Calculated properties

formula & space group & case & method & remark & result \\
\hline
baddeleyite-type HfO$_{2}$ & - & nearest-neighbor C$_{\mathrm{O}}$–Sc$_{\mathrm{Hf}}$ pair, charge +3, on the O site with 3 Hf at 2.04 to 2.14 Å, atom: Sc with 6 O at 2.00 to 2.31 Å and 1 C at 2.39 Å, part of the defect & r²SCAN & - & ground-state q$_{Bader}$(Sc) 2.05 e \\
WC & P$\bar{6}$m2 & Sc diffusing by the vacancy mechanism, W-site substitutional–vacancy pair, vacancy also on the W site & r²SCAN & - & q$_{Bader}$(Sc) at the transition state 1.64 e; magnetic moment of Sc at the transition state 0 μ_B; relaxation volume at the saddle point 3.8 Å^3; d$_{min}$(Sc-C) at the TS 2.22 Å; d$_{min}$(Sc-W) at the TS 2.83 Å \\
HfZrO4 & Pc & Sc on Hf's site next to a vacancy of O, polar orthorhombic phase, Hf and Zr in alternate (001) planes, charge +1, on the O site with 2 Hf at 2.04 to 2.13 Å and 1 Zr at 2.17 Å, atom: Sc with 6 O at 2.07 to 2.26 Å, part of the defect & r²SCAN & - & ground-state q$_{Bader}$(Sc) 2.08 e \\
NiSi$_{2}$ & Fm$\bar{3}$m & Sc$_{\mathrm{Ni}}$ center & r²SCAN & - & Bader charge on Sc 1.30 e; μ(Sc) 0 μ_B; relaxation volume 21.8 Å^3; nearest Sc–Si separation 2.56 Å \\
MoP & P-6m2 & Sc migration by the vacancy mechanism, on Mo's site, paired with a vacancy of Mo & r²SCAN & a structure wasn't relaxed in its final electronic state & net atomic charge of Sc from Bader analysis, lowest-energy state 1.53 e; local magnetic moment on Sc in the most stable configuration 0 μ_B; relaxation volume Ω$_{rel}$ of the lowest-energy state 4.1 Å^3; shortest Sc–P interatomic distance in the most stable configuration 2.54 Å; shortest Sc–Mo interatomic distance in the most stable configuration 3.19 Å \\